a-GaZnO (Ga:Zn = 1:1), Zn atom (bonded to 3 O and 1 H; to 4 O without the defect; 1.70 Å from the defect) at an O vacancy holding one H (charge -1; as H on metal; the missing O was bonded to 2 Ga and 2 Zn; nearest metals Zn at 1.9 Å, Ga at 2.1 Å, Ga at 2.1 Å, Zn at 2.2 Å and Zn at 3.2 Å)
functional: LAK on r²SCAN geometries
remark: such values missed their lab check; a learned potential made the glass; metals trap two of the electrons, and in HSE06 such forms are almost never as stable as charge +1; the sign means little, as η is near 1
⁶⁷Zn NMR quadrupolar coupling parameter C_Q: 13.6 MHz

Si (silicon) (space group Fd-3m), ordered In-for-Si substitution (1 per 16 Si sites), neutral Si15In cell of symmetry F-43m, in shear on (111) along [11-2], other stresses relaxed
functional: RPBE
true (Cauchy) shear stress when sheared by 21%: 5.69 GPa
true (Cauchy) shear stress when sheared by 24.5%: 5.98 GPa
true (Cauchy) shear stress when sheared by 28%: 6.21 GPa
true (Cauchy) shear stress when sheared by 31.5%: 6.19 GPa
true (Cauchy) shear stress when sheared by 35%: 5.91 GPa